First-principles data

A phosphorus atom occupying a silicon lattice site paired with a boron atom occupying a silicon lattice site (P_Si–B_Si) in β-Si3N4 (charge -1, spin 1/2, about C1 symmetry, nucleus: B with 4 N at 1.59 to 1.61 Å, part of the defect, 3.04 Å from the atom with the most spin) was studied in hybrid DFT (HSE06) (remark: this charge is never the stable one), where its ¹¹B quadrupolar coupling constant CQ equals -0.24 MHz, its asymmetry parameter of the electric-field-gradient (EFG) tensor equals 0.56, its Voronoi spin population of the atom equals 0.056 electrons, its s-orbital spin population in the atom's PAW sphere equals 0.013 electrons and its PAW-sphere p spin population of the atom equals 0.038 electrons.
An oxygen atom occupying a nitrogen lattice site (O_N) in BN in F-43m, No. 216 (charge 0, spin 1/2, about Td symmetry, nucleus: B with 4 N at 1.56 to 1.58 Å, 2.49 Å from the atom with the most spin, mean of 12 alike) was studied in r²SCAN on HSE06 geometries (remark: this charge is never the stable one; may not be the lowest state of this charge; not fully relaxed; the cell is far too small for this state), where its ¹¹B quadrupolar coupling constant CQ equals 0.28 MHz and its Voronoi spin population of the atom equals 0.008 electrons.
Within r²SCAN on HSE06 geometries, a missing aluminum atom paired with a boron atom occupying an aluminum lattice site (v_Al–B_Al) in 2H-AlN (charge -2, spin 1/2, about C1 symmetry, nucleus: B with 4 N at 1.59 to 1.68 Å, part of the defect, 1.59 Å from the atom with the most spin) is found to have a ¹¹B quadrupolar coupling constant CQ of 0.42 MHz and a Voronoi spin population of the atom of -0.016 electrons.
A missing silicon atom paired with a boron atom occupying a germanium lattice site (v_Si–B_Ge) in zinc-blende SiGe (an ordered alloy, charge 0, spin 1/2, about Cs symmetry, nucleus: B with 3 Si at 2.03 Å, part of the defect, 4.38 Å from the atom with the most spin) was studied in r²SCAN on HSE06 geometries, where its ¹¹B quadrupolar coupling constant CQ equals 3.67 MHz and its Voronoi spin population of the atom equals 0.000 electrons.
A boron atom occupying a germanium lattice site (B_Ge) in alpha-quartz GeO2 in P3_121, No. 152 (charge 0, spin 1/2, about C1 symmetry, nucleus: B with 3 O at 1.37 to 1.38 Å, part of the defect, 2.53 Å from the atom with the most spin) was studied in hybrid DFT (HSE06), where its ¹¹B quadrupolar coupling constant CQ equals 3.35 MHz, its asymmetry parameter of the electric-field-gradient (EFG) tensor equals 0.07, its Voronoi spin population of the atom equals -0.002 electrons and its PAW-sphere p spin population of the atom equals -0.001 electrons.
Within r²SCAN on HSE06 geometries, interstitial hydrogen paired with a boron atom occupying a silicon lattice site (H_i–B_Si) in Si2N2O in Cmc2_1, No. 36 (charge -1, spin 1/2, about C1 symmetry, nucleus: B with 1 O at 1.48 Å and 3 N at 1.59 to 1.61 Å, part of the defect, 2.97 Å from the atom with the most spin) (remark: this charge is never the stable one) is found to have a ¹¹B quadrupolar coupling constant CQ of 0.26 MHz and a Voronoi spin population of the atom of 0.000 electrons.